{"formula": "Nb2WCN2", "sg": "Amm2", "case": "(010) surface, 17.7 Å film", "xc": "GGA-PBEsol", "remark": "doubtful: it includes the strain energy of another functional's geometry", "surface formation energy [J m⁻²]": 3.41}
{"formula": "Hf4N3", "sg": "I4/mmm", "case": "(100) face, thickness t = 9.1 Å", "xc": "GGA-PBEsol", "remark": "doubtful: it includes the strain energy of another functional's geometry", "surface formation energy [J m⁻²]": 1.95}
{"formula": "NbW", "sg": "Cmmm", "case": "(100) surface, 8.0 Å film", "xc": "GGA-PBEsol", "surface formation energy [J m⁻²]": 3.55}
{"formula": "TiMoN", "sg": "I-4m2", "case": "(100) surface, 8.5 Å film", "xc": "LDA", "remark": "doubtful: it includes the strain energy of another functional's geometry", "surface formation energy [J m⁻²]": 2.36}
{"formula": "ZrMoN2", "sg": "P-6m2", "case": "(11-20) face, thickness t = 7.3 Å", "xc": "GGA-PBEsol", "remark": "doubtful: it includes the strain energy of another functional's geometry", "surface formation energy [J m⁻²]": 1.51}
{"formula": "YSc5N6", "sg": "C2/m", "case": "(100) face, thickness t = 13.8 Å", "xc": "r²SCAN", "remark": "doubtful: it includes the strain energy of another functional's geometry", "surface formation energy [J m⁻²]": 1.52}
{"formula": "YScN2", "sg": "P4/mmm", "case": "(110) face, thickness t = 7.0 Å", "xc": "LDA", "remark": "doubtful: it includes the strain energy of another functional's geometry", "surface formation energy [J m⁻²]": 1.29}
{"formula": "NbTa2O6", "sg": "P-3m1", "case": "(10-10) face, thickness t = 9.4 Å", "xc": "r²SCAN", "surface formation energy [J m⁻²]": 0.69}
{"formula": "Ag", "sg": "Fm-3m", "case": "(111) face, thickness t = 4.8 Å", "xc": "SCC-DFTB (tight binding)", "surface formation energy [J m⁻²]": 1.03, "measured": "Ag (Fm-3m): mean surface energy = 1.14 J/m² (crystal-vapor)"}
{"formula": "Si2CGe", "sg": "Pmn21", "case": "(100) surface, 8.2 Å film", "xc": "GGA-PBEsol", "surface formation energy [J m⁻²]": 0.80}
{"formula": "β-Sn", "sg": "I41/amd", "case": "(100) surface, 5.9 Å film", "xc": "PET-OMat-S (machine-learned potential)", "surface formation energy [J m⁻²]": 0.28, "measured": "Sn (I41/amd): mean surface energy = 0.685 J/m² (in Sn vapour, wire stretching)"}
{"formula": "InB3P2Sb2", "sg": "R3m", "case": "(11-20) face, thickness t = 9.3 Å", "xc": "r²SCAN", "surface formation energy [J m⁻²]": 0.65}
{"formula": "Pd3PtTe4", "sg": "P-3m1", "case": "(10-10) face, thickness t = 3.6 Å", "xc": "r²SCAN", "remark": "doubtful: it includes the strain energy of another functional's geometry", "surface formation energy [J m⁻²]": 0.32}
{"formula": "CaMnSi", "sg": "P4/nmm", "case": "(100) face, thickness t = 9.7 Å", "xc": "r2SCAN+rVV10", "remark": "doubtful: it includes the strain energy of another functional's geometry", "surface formation energy [J m⁻²]": 1.37}
{"formula": "BaPSe3", "sg": "P2_1/c", "case": "(010) face, thickness t = 12.2 Å", "xc": "MACE-MPA-0 (machine-learned potential)", "surface formation energy [J m⁻²]": 0.33}
{"formula": "MgPb", "sg": "P4/mmm", "case": "(110) face, thickness t = 7.8 Å", "xc": "GGA-PBE", "surface formation energy [J m⁻²]": 0.42}